[HSE] AgNpO₄ in No. 14: calculated minimum direct band gap = 2.51 eV, calculated band gap with SOC = 2.04 eV
[r²SCAN] MgGa6SiO12 in R-3: total magnetic moment per atom = 0.0 Bohr magnetons per atom
[DD-r2SCANH with spin-orbit coupling] LiCuO in No. 142: calculated band gap E_g = 3.3 eV
[r²SCAN] PtGe2S in P21/c: total magnetic moment per atom = 0.0 Bohr magnetons per atom
[r2SCAN+rVV10] (101)-oriented Cu₂MgGeTe₄ surface in No. 121: E_surf = 0.5 J/m^2
[r²SCAN] ZnC₂ in No. 136: calculated density = 4.03 g/cm³, decomposition energy (negative if stable) = 863 meV atom⁻¹, cohesion energy = 4.70 eV atom⁻¹
[r²SCAN] Sc2TcNi in P4/mmm (remark: the magnetic order is undecided): total magnetic moment per atom = 0.1 Bohr magnetons per atom
[Boltzmann equation in PET-MAD, on a structure that the potential relaxed and DFT didn't] HfZrO₄ in No. 119, temperature: 300: mean phonon thermal conductivity κ_ph at room temperature from the Peierls-Boltzmann equation with a learned interatomic potential = 11.11 W/m-K, largest eigenvalue of the κ_l tensor at room temperature (MLIP + BTE) = 14.41 W/m-K, lattice thermal conductivity along the least conductive direction at room temperature (BTE, machine-learned potential) = 4.53 W/m-K, κ_ph anisotropy ratio (max/min, 300 K, MLFF + BTE) = 3.18, directionally averaged lattice thermal conductivity κ_L of the isotopically pure crystal at room temperature from the phonon BTE with an ML potential = 11.16 W/m-K, mean relative phonon linewidth at room temperature (BTE, machine-learning potential) = 2.17 %
[r2SCAN+rVV10] SnGeTeS in No. 160, temperature: 300: highest principal lattice thermal conductivity (LTC) at room temperature from an r2SCAN phonon BTE calculation = 2.38 W/m-K, isotropic average of the lattice thermal conductivity tensor at room temperature without isotopic disorder (phonon Boltzmann equation, r2SCAN meta-GGA) = 1.99 W/m-K, four-phonon contribution to the total scattering rate of heat-carrying phonons at room temperature (BTE, r2SCAN) = 8.3 %, mean free path above which phonons carry half of the heat at room temperature (Boltzmann transport, r²SCAN) = 11.4 nm, κ_L along a at room temperature (BTE, r2SCAN) = 2.38 W/m-K, component of the lattice thermal conductivity tensor along b at room temperature (DFT-r2SCAN, BTE) = 2.38 W/m-K
[AMSET without the carriers' screening of phonons (r2SCAN's bands fitted to HSE06's, with spin-orbit coupling)] SiC in P-3m1, temperature: 900, bands: hse06, carriers: holes, doping: 19: p-type carrier mobility at 900 K computed with AMSET = 17 cm² V⁻¹ s⁻¹, second-best-axis μ_p at 900 K computed with AMSET = 26 cm² V⁻¹ s⁻¹, polar optical phonon (POP) fraction of intrinsic hole scattering at 900 K = 82 %, Fröhlich scattering rate for holes in the pristine material at 900 K = 76.5 per ps, μ_p from AMSET at 900 K and 10¹⁹ holes/cm³ = 12 cm² V⁻¹ s⁻¹, hole conductivity σ_p from AMSET (10¹⁹ holes/cm³, 900 K) = 20 S/cm
[r2SCAN+U] HfTiO₂ in No. 44: ΔE_f = -2.5 eV atom⁻¹
[GGA-PBEsol] (103)-oriented Mg₂HfIr₂Au surface in No. 123: E_surf = 1.6 J/m^2